DFT results

intermediate in the aqueous oxidation of the Si-H bond of SiH(GeH3)2-H (a cluster model of SiGe) by H2O2, 3 further explicit waters, etchant at 1 mol/L, multistep oxidation; at this point: adduct | ωB97M-V/SMD//B3LYP-D4 | Si-H Wiberg bond order (bond to the leaving group): 0.81 | IAO net charge q(Si) of the central atom: 0.42 e | IAO charge on the leaving H: -0.25 e | Wiberg bond order (WBO) of the new silicon–oxygen bond: 0.27
methylated amorphous SiO2 (a model of SiOCH), with 2.8 Si-CH3 and 1.4 OH per nm², reaction O-H* + Hf(MeCp)2Me(OMe) → O-Hf(MeCp)2Me* + MeOH (Hf(MeCp)2Me(OMe) = methoxo(methyl)bis(methylcyclopentadienyl)hafnium), 1.45 nm² cell, gas at 10 Pa | transition-state theory on optB88-vdW//r2SCAN+rVV10 (remark: r2SCAN+rVV10 missed its lab check on sticking probabilities; one patch of a glass that a learned potential made; the slab may have a lower form) | Arrhenius parameter E_a for the rate constant from the adsorbed state at 250 °C: 0.48 eV | log10(k/s⁻¹) from the adsorbed state at 250 °C: 7.4 | log10 k_r (reverse reaction, k_r in s⁻¹) at 250 °C: 11.7 | lg of the reactive collision probability at the surface at 250 °C: -1.2
the aqueous cleavage of the Si-N bond of Si(NH2)3-NHSiH3 (a cluster model of silicon nitride) by water (helped by H3PO4), 3 further explicit waters, etchant at 1 mol/L, associative path | r2SCAN-D4/SMD//B3LYP-D4 (remark: this method missed its lab check) | Gibbs free energy of the reactant complex relative to the separated reactants at 25 °C: -15.9 kJ/mol | free energy of the Si–O bond-forming transition state TS1 relative to the isolated reactants at 25 °C: 1.7 kJ/mol | relative Gibbs energy of intermediate 1 (adduct, 25 °C, separated reactants = 0): -21.4 kJ/mol | Gibbs free energy of the second intermediate (adduct) relative to the separated reactants at 25 °C: -13.6 kJ/mol | G(INT3, adduct) − G(separated reactants) at 25 °C: -75.0 kJ/mol | ΔG for forming the fourth intermediate, an adduct, from the isolated reactants at 25 °C: -52.6 kJ/mol
magnesium- and silicon-codoped wurtzite GaN, with 8.33% and 8.33% of cation sites occupied, respectively, (0001) film, 0% epitaxial strain, one Ga40Mg4Si4N48 SQS supercell | LDA (remark: not checked against measurements) | electromechanical coupling factor kt²: 1.9 %
ScAu4 in I4/m, geometry optimized at the r²SCAN level | PBEsol + Boltzmann transport with a constant mean free path (remark: not checked against measurements) | orbital magnetoresistance with the field perpendicular to the current (three-axis average, field × mean free path = 100 T nm): 1.1 % | orbital magnetoresistance with the field perpendicular to the current (three-axis average, field × mean free path = 1000 T nm): 30 % | orbital magnetoresistance with field parallel to current (average of three axes, B times mean free path = 100 T nm): 0.71 % | orbital magnetoresistance with field parallel to current (average of three axes, B times mean free path = 1000 T nm): 17 %
monolayer H-terminated Si(111) (one H per top Si atom) after uptake of a further 1.7 H atoms per nm², cell area 1.15 nm² | r2SCAN+rVV10 (remark: a rebuilt layer, which a real surface needn't reach; from a provisional projection) | average back-bond ICOHP to Si before surface modification (bonds that stay intact, surface Si that receives 1 added H): -5.54 eV | post-modification mean ICOHP of surviving Si-Si back bonds at surface Si bonded to 1 added H: -5.55 eV
amorphous InGaZnO4 of low density (5.24 g/cm³), In atom (bonded to 5 O at 2.06 to 2.27 Å) (the higher in coupling of 2 such), defect-free, quenched sample 5 | r2SCAN (remark: such values missed their lab check, which had only other elements; a learned potential made the glass) | C_Q (e²qQ/h) of ¹¹⁵In: 295 MHz | quadrupole asymmetry parameter η: 0.73
abstraction MoF5(g) + SiH3(g) → MoF4(g) + SiH3F(g) | PBE0-D3(BJ)//ωB97X-D3(BJ) (remark: the same calculation in ωB97M-V missed its lab check on transition metals' reaction enthalpies) | heat of reaction ΔH at 298 K: -222.8 kJ/mol
near-interface trivalent germanium (two Ge back bonds, one O back bond), Al2O3 on Ge(001), 0.3 Å into the Ge from interface 2, the lower (001) face of Ge against Al2O3, total charge 0, reaction: Ge• + HF → Ge-F + H | HSE06 (remark: one path at one site in one model; the released atom ends up bonded, not free; not checked against measurements) | reverse barrier: 0.21 eV
tBuCOOH adsorbed on Ru(0001), with a quarter layer of O in hcp hollows (2×2), 0.99 intact molecules per nm² | vdW-DF2 | shortest adsorbate–surface O–Ru distance: 2.22 angstrom
gas-phase ion-pair formation e⁻ + MoCl4(OiPr) → MoCl4⁻ + OiPr⁺ (rearranged) + e⁻ | ωB97M-V//ωB97X-D3(BJ) (remark: not checked against measurements; far from the other functionals) | 0 K thermochemical limit for the reaction: 4.96 eV
SiO2 on Si3N4, mean line of the regular Si atoms inside the amorphous Si3N4 in a stack | HSE06 ΔSCF (remark: one small model of the interface) | Si 2p core-level binding energy referenced to the a-Si3N4 VBM (calibrated against one experimental line): 100.42 eV
amorphous In-Zn oxide (In:Zn = 1:1), H atom (neighbours Zn at 1.77 Å (which has 3 O), In at 1.86 Å (5 O); nearest O at 2.61 and 2.64 Å; H at 2.19 Å) at an O vacancy holding two H (charge 0; as two H on metals; the missing O was bonded to 3 In and 1 Zn; nearest metals Zn at 1.9 Å, In at 2.1 Å, In at 2.2 Å, In at 2.7 Å and Zn at 3.2 Å) | HSE06 on r2SCAN geometries (remark: such values missed their lab check, which had only other elements; a learned potential made the glass) | ²H C_Q: 0.065 MHz | quadrupole asymmetry parameter η: 0.12
amorphous In-Ga-Zn-O (In:Ga:Zn = 5:1:3), O atom (bonded to 2 In and 1 Zn at 1.94 to 2.10 Å), sample 4, generated by quenching, no defect introduced | r2SCAN with semicore states (remark: such values missed their lab check; a learned potential made the glass) | ¹⁷O quadrupole coupling C_Q (eQV_zz/h): 4.03 MHz
the gas-phase dissociative ionization e⁻ + Te(OH)(OiPr) → Te(OiPr) + OH⁺ + 2 e⁻ | B2GP-PLYP-D3(BJ)//ωB97X-D3(BJ) (remark: not checked against measurements) | 0 K thermochemical limit for the reaction: 15.73 eV
Si nitride Si-N scission by NH3 (Si(NH2)2(OH)-NHSiH3 cluster, aqueous phase), plus 3 explicit H2O, etchant conc. 1 M, proceeding associatively | LC-ωPBE-D3(BJ)/SMD//B3LYP-D4 (remark: this method missed its lab check; in ωB97M-V/SMD it lies below a neighboring minimum, so is no barrier from that side) | free energy of the third activated complex (H transfer) relative to the sum of the individual reactant free energies at 25 °C: 79.6 kJ/mol